First-principles data

According to CCSD(T)//ωB97X-D3(BJ), SiHClBr⁻ formation by electron attachment to gas-phase SiHClBr2 with loss of a neutral bromine atom (remark: not checked against measurements) has a thermochemical threshold at 0 K of 1.44 eV.

According to r2SCAN-D4//ωB97X-D3(BJ), the gas-phase electron–RuHF3 collision process yielding the RuHF2⁺ fragment ion, a neutral F atom and 2 free electrons (remark: not checked against measurements; a ground state's spin is unsure) has a thermochemical threshold at 0 K of 13.63 eV.

According to ωB97M-V//ωB97X-D3(BJ), the gas-phase dissociative ionization e⁻ + Ge(allyl)2 → Ge(allyl) + allyl⁺ + 2 e⁻ (remark: not checked against measurements) has a thermochemical threshold at 0 K of 10.04 eV.

At the r2SCAN-D4//ωB97X-D3(BJ) level, the gas-phase dissociative electron attachment e⁻ + Ni(NMe2)2 → Ni(NMe2) + NMe2⁻ (remark: not checked against measurements; a ground state's spin is unsure) shows a thermochemical threshold at 0 K of 2.52 eV.

At the CCSD(T)//ωB97X-D3(BJ) level, the gas-phase electron–CHF2O collision process yielding the COF2⁺ fragment ion, a neutral H atom and 2 free electrons (parent molecule: difluoromethoxy radical) (remark: not checked against measurements) shows a thermochemical threshold at 0 K of 13.10 eV.

At the CCSD(T)//ωB97X-D3(BJ) level, the dissociation of an isolated AsHBr2 molecule into AsHBr and Br⁻ upon capture of a free electron (remark: not checked against measurements) shows a thermochemical threshold at 0 K of -0.74 eV.

At the r2SCAN-D4//ωB97X-D3(BJ) level, the gas-phase dissociative electron attachment e⁻ + tBuCHO → tBu⁻ + HCO (parent molecule: 2,2-dimethylpropanal) (remark: not checked against measurements) shows a thermochemical threshold at 0 K of 3.30 eV.

According to r2SCAN-D4//ωB97X-D3(BJ), the dissociation of an isolated GeCl2(NH2)2 molecule into GeCl(NH2)2 and Cl⁻ upon capture of a free electron (remark: not checked against measurements) has a thermochemical threshold at 0 K of 0.44 eV.

According to ωB97M-V//ωB97X-D3(BJ), the gas-phase dissociative ionization e⁻ + MoCl3(NMe2) → MoCl2(NMe2)⁺ + Cl + 2 e⁻ (remark: not checked against measurements) has a thermochemical threshold at 0 K of 11.11 eV.

According to r2SCAN-D4//ωB97X-D3(BJ), the gas-phase dissociative electron attachment e⁻ + nPrOH → CH2CH2OH⁻ + CH3 (parent molecule: 1-propanol) (remark: not checked against measurements) has a thermochemical threshold at 0 K of 2.96 eV.

According to r2SCAN-D4//ωB97X-D3(BJ), the gas-phase dissociative electron attachment e⁻ + GeH2Et2 → GeHEt2⁻ + H (remark: not checked against measurements) has a thermochemical threshold at 0 K of 2.21 eV.

According to r2SCAN-D4//ωB97X-D3(BJ), the gas-phase ion-pair formation e⁻ + TaCl4(OPh) → TaCl3(OPh)⁺ + Cl⁻ + e⁻ (remark: not checked against measurements) has a thermochemical threshold at 0 K of 6.74 eV.

According to CCSD(T)//ωB97X-D3(BJ), dissociative electron ionisation of an isolated Lu(OH)2 molecule into Lu(OH)⁺, neutral OH and 2 outgoing electrons (remark: not checked against measurements) has a thermochemical threshold at 0 K of 11.09 eV.

According to ωB97M-V//ωB97X-D3(BJ), the gas-phase dissociative ionization e⁻ + Nb(NtBu)H → NbH + NtBu⁺ (rearranged) + 2 e⁻ (remark: not checked against measurements; unsure, as CCSD(T) disagrees) has a thermochemical threshold at 0 K of 11.27 eV.

According to B2GP-PLYP-D3(BJ)//ωB97X-D3(BJ), the gas-phase ion-pair formation e⁻ + RhCp(thf) → Rh(thf)⁺ + Cp⁻ + e⁻ (thf: tetrahydrofuran) (remark: not checked against measurements) has a thermochemical threshold at 0 K of 7.51 eV.

According to ωB97M-V//ωB97X-D3(BJ), the polar dissociation of an isolated SeCl2 molecule to SeCl⁺ and Cl⁻ by electron impact (remark: not checked against measurements) has a thermochemical threshold at 0 K of 8.20 eV.

At the ωB97M-V//ωB97X-D3(BJ) level, the gas-phase dissociative ionization e⁻ + Sb(OMe) → Sb + OCH3⁺ (rearranged) + 2 e⁻ (remark: not checked against measurements) shows a thermochemical threshold at 0 K of 9.64 eV.

At the B2GP-PLYP-D3(BJ)//ωB97X-D3(BJ) level, the gas-phase dissociative ionization e⁻ + Al(nBu)Cl2 → AlCl2⁺ + nBu + 2 e⁻ (remark: not checked against measurements) shows a thermochemical threshold at 0 K of 11.17 eV.

At the PBE0-D3(BJ)//ωB97X-D3(BJ) level, the gas-phase dissociative ionization e⁻ + In(C5Me5)Me2 → InMe2 + C5Me5⁺ + 2 e⁻ (remark: not checked against measurements) shows a thermochemical threshold at 0 K of 8.88 eV.

At the B2GP-PLYP-D3(BJ)//ωB97X-D3(BJ) level, the gas-phase dissociative ionization e⁻ + HfF4(NCMe) → HfF3(NCMe)⁺ + F + 2 e⁻ (NCMe: acetonitrile) (remark: not checked against measurements) shows a thermochemical threshold at 0 K of 12.39 eV.

According to ωB97M-V//ωB97X-D3(BJ), the gas-phase dissociative ionization e⁻ + HCOOMe → O2CH⁺ (rearranged) + CH3 + 2 e⁻ (parent molecule: methyl formate) has a thermochemical threshold at 0 K of 11.31 eV.

At the CCSD(T)//ωB97X-D3(BJ) level, the gas-phase dissociative ionization e⁻ + GeH3(OMe) → GeH2(OMe) + H⁺ + 2 e⁻ (remark: not checked against measurements) shows a thermochemical threshold at 0 K of 17.16 eV.

According to r2SCAN-D4//ωB97X-D3(BJ), the electron-induced breakup of a free AsOBr3 molecule into structurally rearranged AsOBr2⁺, a neutral bromine atom and 2 outgoing electrons (remark: not checked against measurements) has a thermochemical threshold at 0 K of 11.38 eV.

According to r2SCAN-D4//ωB97X-D3(BJ), the gas-phase dissociative electron attachment e⁻ + SnMe2F → SnMeF + CH3⁻ (remark: not checked against measurements) has a thermochemical threshold at 0 K of 1.40 eV.